Computed values

When BaMg$_2$AuSi (space group I4mm) is calculated with PBEsol, the softest optical mode frequency at q = 0 (negative if unstable) is 83.48 cm^-1.
When the Ba$_2$Cu$_4$Zn$_5$(100) surface (space group C2/m) (t$_{film}$ = 10.2 Å) is calculated with r2SCAN, the average distance from each atom to its closest neighbor is 2.544 Å, the film thickness measured between the outermost atomic centers is 9.764 Å and the shortest nearest-neighbor distance is 2.343 Å.
When the (100) surface of Ga2Al3PAs4 (space group Imm2) (8.0 Å film) is calculated with PBEsol, the CBM depth below vacuum is 4.25 eV.
When the (010) surface of Ga2SSeTe (space group Cm) (5.8 Å film) is calculated with GW (G₀W₀@r2SCAN), the computed min. direct gap is 3.820 eV.
We ran PBEsol+DMFT on a Ga-for-Mo substitution ($\mathrm{Ga_{Mo}}$) (site 2 of 2) in Mo$_3$VSe$_8$ (space group P$\bar{6}$m2) (site fraction 1/9) and found that its largest long-lived d-shell local moment in the paramagnetic state is 0.619 Bohr magnetons and its largest instantaneous d-shell magnetic moment is 1.884 Bohr magnetons.
We ran r2SCAN on a thin film exposing the (100) face of V$_4$N$_3$ (thickness ≈ 8 Å, Nb substituted for the outermost V) and found that its density of electronic states g(E) within roughly 0.2 eV on either side of the Fermi level is 0.653 states/eV per atom.
We ran r2SCAN+SOC on the (010) surface of Hf3P (space group Cmcm) (5.1 Å film) (remark: doubtful: it includes the strain energy of another functional's geometry) and found that its surface formation energy is 2.02 J/m^2.
When the (001) surface of KHgS (space group C2/m) (7.1 Å film) is calculated with PBEsol, the CBM depth below vacuum is 1.94 eV.